First-principles data

r2SCAN+rVV10 gives neutral Va_Ta in HfTaTe₄ (space group P3̄m1) (simulation box of 24 atoms) an electronic DOS in a window of about ±0.4 eV centered on the Fermi energy of 0.401 states/eV per atom.
PBE+SOC gives Hf₂Zr₂CN₃ (space group Cmmm) an electronic DOS in a window of about ±0.4 eV centered on the Fermi energy of 0.280 states/eV per atom.
LDA gives neutral Va_C (site 2 of 3) in Zr₄WC₅ (space group R3̄m) (simulation box of 30 atoms) an electronic DOS in a window of about ±0.4 eV centered on the Fermi energy of 0.296 states/eV per atom.
PBE+D3(BJ) predicts that I substituting for Se (site 1 of 3) in NbMoSSe3 (space group P3m1) (1 in 12) has an electronic DOS in a window of about ±0.4 eV centered on the Fermi energy of 0.353 states/eV per atom.
r2SCAN+D3(BJ) gives neutral Va_Zr (site 2 of 3) in Zr₃PtS₄Te₄ (space group Pm) (simulation box of 24 atoms) an electronic DOS in a window of about ±0.4 eV centered on the Fermi energy of 0.260 states/eV per atom.
LDA predicts that Rh₂Bi (space group Fm3̄m) has an electronic DOS in a window of about ±0.4 eV centered on the Fermi energy of 0.548 states/eV per atom.
GFN1-xTB (tight binding) gives Ge₁₅P (space group R3̄m) (close dopant pair) an electronic DOS in a window of about ±0.4 eV centered on the Fermi energy of 0.066 states/eV per atom and a pair interaction energy E_int (negative values indicate attraction) of -0.864 eV.
r²SCAN gives an atomically thin sheet of CuC₂N₂S₂ an electronic DOS in a window of about ±0.4 eV centered on the Fermi energy of 0.232 states/eV per atom.
GGA-PBEsol predicts that SnGe₃ (space group P3m1) has an electronic DOS in a window of about ±0.4 eV centered on the Fermi energy of 0.118 states/eV per atom.
r2SCAN+SOC gives fcc La (space group Fm3̄m) an electronic DOS in a window of about ±0.4 eV centered on the Fermi energy of 1.642 states/eV per atom.
LDA predicts that Bi_W (site 2 of 2) in W₃VS₈ (space group P6̄m2) (11.1% Bi substitution) has an electronic DOS in a window of about ±0.4 eV centered on the Fermi energy of 0.298 states/eV per atom, a spin polarization around the Fermi energy of -1.38 %, a total spin moment m_s of the cell of 0.249 μ_B and a largest on-site spin moment of 0.074 μ_B.
LDA gives the (112̄0) surface plane of α-NiS (space group P6₃/mmc) (3.4 Å thick) an electronic DOS in a window of about ±0.4 eV centered on the Fermi energy of 1.054 states/eV per atom.
PBE+D3(BJ) predicts that neutral Va_S in NbSSe (space group P6̄m2) (simulation box of 24 atoms) (remark: doubtful) has an electronic DOS in a window of about ±0.4 eV centered on the Fermi energy of 0.590 states/eV per atom.
r²SCAN gives B substituting for C (site 2 of 2) in Si3CGe2 (space group Cm) (25% B) an electronic DOS in a window of about ±0.4 eV centered on the Fermi energy of 0.097 states/eV per atom.
AM05 predicts that ThGeSe (space group I4/mmm) (remark: doubtful) has an electronic DOS in a window of about ±0.4 eV centered on the Fermi energy of 0.214 states/eV per atom.
r²SCAN gives Bi_Ge (site 2 of 4) in SnSi₃Ge₄ (space group P3m1) (on 1 of 16 sublattice sites) an electronic DOS in a window of about ±0.4 eV centered on the Fermi energy of 0.142 states/eV per atom.